1. RbCd₂AsS [No. 119]: PBE+D3(BJ)+U atomic volume 31.8 Å³/atom
2. magnesium iron fluoride MgFeF₄ [No. 65], ε_[001] = -0.75%, uniaxial: PBE+U atomic volume 11.9 Å³/atom
3. Sn2Zn3O5 [Imm2]: r2SCAN atomic volume 15.5 Å³/atom
4. titanium arsenide TiAs [No. 225]: WC atomic volume 16.8 Å³/atom
5. zirconium titanium tantalum silicide ZrTiTa₂Si₂ [No. 38]: PET-MAD-S 1.6 (machine-learned potential) atomic volume 16.8 Å³/atom
6. VNbCN [No. 160], -2.4% equibiaxial strain in (0001): PBE atomic volume 9.8 Å³/atom
7. chromium niobium oxide CrNbO₄ [No. 119]: r2SCAN atomic volume 12.0 Å³/atom
8. GeSi₅ [No. 44], at p = 2 GPa: LDA atomic volume 19.8 Å³/atom